DFT results

Q: What does TPSS give for SrAg6As2 in No. 123 (at 3 GPa)?
A: The density of states within about 0.2 eV of the Fermi level is 0.342 states/eV per atom.

Task: estimate the MACE-MPA-0 (machine-learned potential) result for FeRhPd in P4/nmm.
Answer: elastic constant C44 95.80 GPa, Poisson's ratio (Hill average) 0.316, longitudinal speed of sound in a polycrystal 5.181 km/s, transverse speed of sound in a polycrystal 2.686 km/s and elastic Debye temperature 370.2 K

Q: What does DFT-r2SCAN give for CdAuF5 in P-1?
A: The static permittivity is 6.2.

Task: estimate the HSEsol result for Mg3Zn3Se5Te in P3m1.
Answer: theoretical smallest direct gap 1.722 eV

Task: estimate the rev-vdW-DF2 result for HfSnS4 in No. 12.
Answer: density of states within about 0.2 eV of the Fermi level 0.095 states/eV per atom

Q: What does DFT-HSE06 give for AuSn4Sb in R-3m?
A: The energy of formation is 0.07 eV/atom.

Task: estimate the PET-OMat-S (machine-learned potential) result for chromium diphosphide (CrP2) in No. 194.
Answer: bulk modulus 127 GPa

Task: estimate the DFT-r2SCAN result for MgLi2GeS4 in No. 121 (on the lattice of MgLi2SnS4).
Answer: shear modulus (Hill average) 19.76 GPa, Young's modulus (Hill average) 49.52 GPa, elastic constant C11 55.89 GPa, elastic constant C12 30.95 GPa and elastic constant C13 22.47 GPa

Q: What does SevenNet-l3i5 (machine-learned potential) give for Co3Ni5Al4 in No. 156?
A: The lowest optical phonon at the zone centre (negative if imaginary) is 76.14 cm⁻¹.

Q: What does DFT-HSE06 give for Be6CdHgTe8 in F-43m?
A: The energy of formation is -0.41 eV/atom.

Q: What does DFT-r2SCAN give for CaYB2S6 in No. 148?
A: The density of states within about 0.2 eV of the Fermi level is 0.704 states/eV per atom.

Task: estimate the HSE03 result for MnFe3Co2Ni4 in No. 25.
Answer: theoretical band gap 0.00 eV

Q: What does WC give for MnNi6Ga in P4/mmm (-2.4% uniaxial strain along [001], other dimensions held)?
A: The net moment is 0.63 μB/atom.

Task: estimate the r2SCAN+rVV10 result for 2H-molybdenum ditelluride in No. 194 (+0.75% biaxial strain in the (11-20) plane).
Answer: theoretical band gap 0.89 eV
Experiment gives unstrained MoTe2 (P63/mmc) a band gap of 1.0 eV (single crystal, resistivity versus temperature).

Task: estimate the SCAN result for Cd6S2SeTe3 in P3m1 (+2% uniaxial strain along [0001]).
Answer: theoretical smallest direct gap 0.313 eV

Q: What does BEEF-vdW give for Ca2Au3Ga in No. 166 (on the lattice of Ca2Pd3Ga)?
A: The density of states within about 0.2 eV of the Fermi level is 0.446 states/eV per atom.

Task: estimate the MS1 result for SnGe5Pb2 in No. 25 (-2.25% uniaxial strain along [001], other dimensions held).
Answer: density of states within about 0.2 eV of the Fermi level 0.121 states/eV per atom

Task: estimate the MACE-MPA-0 (machine-learned potential) result for IrRh2Co2Ni3 in No. 69.
Answer: energy of formation 0.05 eV/atom

Q: What does HSE06+D3 give for He in Im-3m (remark: doubtful: two programs disagree under rVV10)?
A: The mean electron mass is 1.29 m_e.

Task: estimate the DFT-HSE06 result for Rh2CoNiAl4 in No. 99.
Answer: density of states within about 0.2 eV of the Fermi level 0.167 states/eV per atom, spin polarisation near the Fermi level -4.73 % and largest spin moment on one atom 1.372 μB

Q: What does AM05 give for Rh2Cu7 in No. 69 (remark: doubtful: it includes the strain energy of another functional's geometry)?
A: The energy of formation is 0.05 eV/atom.

Task: estimate the DFT-PBEsol result for SrCu2S4 in No. 88.
Answer: density of states within about 0.4 eV of the Fermi level 0.366 states/eV per atom

Q: What does DFT-HSE06 give for ZrTe3Se in No. 40?
A: The bulk modulus is 32 GPa.

Task: estimate the DFT-PBEsol result for B2 NiMn (+1% biaxial strain in the (001) plane, other dimensions held).
Answer: orbital moment of the most magnetic element 0.010 μB, energy relative to the unstrained cell 2.277 meV/atom and mean in-plane stress, positive in tension 3.218 GPa